Simulation summary

We ran HSE06 on r²SCAN+rVV10 geometries on rutile TiO2 with 1 Sc for Ti and 1 Ta for Ti in 8 formula units (lowest arrangement found, stress-free, space group Cm) (remark: not checked against measurements; functionals give different space groups) and found that its theoretical electronic band gap is 3.58 eV.
We ran r²SCAN+rVV10 on the reaction 1/2 Br2(g) → Br(surface) on RuAl(110) slab, initially bare, with Br surface coverage of 12.0 atoms per square nanometre (lateral cell area of 1.00 nm²) (remark: this method missed its lab check; a rebuilt layer, which a real surface needn't reach; r2SCAN+rVV10's magnetism here may be an artefact) and found that its mean energy change of the reaction on going from zero to this coverage is -1.81 eV and its mean ΔE_rxn from 8.0 nm⁻² up to this coverage is -0.93 eV.
We ran r²SCAN-D4/SMD//B3LYP-D4 with no outer waters and a literature proton hydration energy on the half-reaction [Sb(OH)₄(H₂O)₂]⁺(aq) + 2 e⁻ → [Sb(OH)₄]⁻(aq) + 2 H₂O (remark: the same calculation in ωB97M-V/SMD missed its lab check; the method's mean absolute error on like measurements is 0.26 V) and found that its standard electrode potential relative to the standard hydrogen electrode (SHE) is 0.36 V.
When C on O's site next to Si on Hf's site in HfO2 [Pca21] (in its lowest form at each charge) is calculated with r²SCAN (remark: not checked against measurements), the V_rel (q = -2, EF = VBM) is 4.6 Å³, the relaxation volume in charge state -2 with the Fermi level at the conduction band minimum is 1.1 Å³, the strain derivative of the defect formation energy, dE_f/dε, for biaxial tension in the (001) plane, q = -2, EF at the VBM is -34 meV/% and the strain derivative of the defect formation energy under uniaxial tension along [100], charge state -2, Fermi level at the VBM is 55 meV/%.
We ran PBEsol on r²SCAN geometries on an added Ca atom in a-Ta₂O₅ (total charge +2, sample mean over the set of cells) (remark: not checked against measurements; a learned potential made the glass) and found that its activation barrier for moving 10 Å from the ground-state site is 2.39 eV.
We ran rev-vdW-DF2//r²SCAN+rVV10 on the etch step *Ru + *Cl → RuCl(g) (the Ru is an adatom, and takes Cl from the terrace) on Ru(0001) with 1.0×10¹⁴ Cl/cm² on its terrace (lateral cell area of 1.01 nm²) (remark: not checked against measurements; the open-shell product is less sure) and found that its maximum energy climb along the path through desorption, from any state to a later one is 5.91 eV.
When the fcc Ir(111) / 12.1 C atoms per nm² / fcc Ir(111) junction (listed from the bottom up, close-packed rows parallel, the two leads aligned) is calculated with r²SCAN (remark: an idealized interface; a lower structure may exist), the net charge per unit area of the C from Bader analysis is -5.5 e/nm².
We ran TASK on r²SCAN geometries on the coherent (111) twin boundary in cubic GaP [F-43m] (rotational twin, 3% compressive strain normal to the plane, including the work against the corresponding constant stress, periodic images 34 Å apart) (remark: not checked against measurements; a shift away from the gap comes only from the repetition) and found that its theoretical band gap reduction is 0.006 eV, its valence band maximum relative to that of the perfect crystal is -0.008 eV and its conduction band minimum relative to that of the pristine bulk is -0.014 eV.
We ran ωB97M-V/SMD//B3LYP-D4 with 12 explicit outer waters on aqueous complex formation ([Ba(H₂O)₉]^2+ + H₃SiO₄^- = [Ba(H₃SiO₄)(H₂O)₇]^+ + 2 H₂O) (ligand, in any protonation state: silicate) (remark: this method missed its lab check; the method's mean absolute error on like measurements is 1.8 log units) and found that its lg K for complex formation at 25 °C is -3.9 and its standard molar Gibbs energy of reaction at 25 °C is 22.2 kJ/mol.
We ran r²SCAN + SOC on tetragonal Au₂LaSi₂ [I4/mmm] (structure optimized with r2SCAN) and found that its (ρ₀λ)_a, constant mean free path is 18.3 ×10⁻¹⁶ Ω m², its c-axis ρ₀λ figure of merit in the constant-mean-free-path approximation is 16.0 ×10⁻¹⁶ Ω m² and its ρ×λ figure of merit (constant mean free path, from the isotropic average of the conductivity tensor) is 17.4 ×10⁻¹⁶ Ω m².
When the C-Ga pair (Cᵢ–Ga_{Si}) in Si (energetically preferred configuration in each charge state) is calculated with HSE06, the change in charged-state formation energy at EF = VBM, q = -1, hydrostatic ΔV/V = -1.5% is 93 meV, the change in charged-state formation energy at EF = VBM, q = -1, hydrostatic ΔV/V = +1.5% is -95 meV, the change in defect formation energy at -2% biaxial strain in the (001) plane, most favorable orientation, charge state -1, Fermi level at the VBM is -331 meV, the change in defect formation energy at +2% biaxial strain in the (001) plane, most favorable orientation, charge state -1, Fermi level at the VBM is -531 meV, the strain-induced shift in formation energy for the lowest-energy defect orientation, uniaxial stress along [110], -1% strain, q = -1, EF = E_VBM is -187 meV and the strain-induced shift in formation energy for the lowest-energy defect orientation, uniaxial stress along [110], +1% strain, q = -1, EF = E_VBM is -159 meV.
We ran RPBE//r²SCAN+rVV10 on the etch step *RhCl + *Cl → RhCl2(g) (the Rh is an adatom, and takes Cl from the terrace) on Rh(111) with 6.0 Cl per nm² on its terrace (0.99 nm² cell) (remark: not checked against measurements; another form of the site takes a further ligand with no barrier; its electronic state is in doubt; other bonds change too; r2SCAN+rVV10's magnetism here may be an artefact; the open-shell product is less sure) and found that its overall reaction energy to the desorbed products is 1.54 eV.
When gaseous Si(vinyl)F (name: fluoro(vinyl)silicon) is calculated with r²SCAN-D4//ωB97X-D3(BJ) (remark: not checked against measurements), the vertical ionisation energy (VIE) is 8.80 eV, the adiabatic ionization potential is 8.45 eV, the vertical electron affinity EA_v is 0.73 eV, the adiabatic electron affinity (EA_a) is 1.02 eV and the vertical detachment energy of the anion is 1.13 eV.
We ran r²SCAN on interstitial hydrogen in amorphous indium gallium zinc oxide (In:Ga:Zn = 2:2:1) (-1 charge state, OH with O bonded to In×3 (2.20/2.32/2.33 Å), d(H···O) = 1.49 Å to the next O) (remark: a learned potential made the glass; this method's wavenumbers just missed their lab check) and found that its O-H stretching frequency in the harmonic approximation is 2627 1/cm, its interatomic distance of the O–H bond is 1.021 Å and its Bader charge on H is 0.63 e.
We ran ωB97M-V/C-PCM//B3LYP-D4 with no outer waters on the aqueous equilibrium [Fe(CN)4(H2O)2]²⁻ + CN⁻ ⇌ [Fe(CN)5(H2O)]³⁻ + H2O (ligand, in any protonation state: cyanide) (remark: the same calculation in ωB97M-V/SMD missed its lab check; a species may have a lower form) and found that its lg K for complex formation at 25 °C is 7.0.
When an unsupported 8-cation-layer (100) slab cleaved from ferroelectric o-ZrO₂ (Pca21) (polar axis along c, 2 O per surface replaced by 2 F each, per 26 Å² cell) is calculated with HSE06 on r²SCAN+rVV10 geometries (remark: this method missed its lab check; the k-mesh can miss a band edge), the ionisation energy I from bulk Ev (mean of top and bottom faces) is 10.26 eV.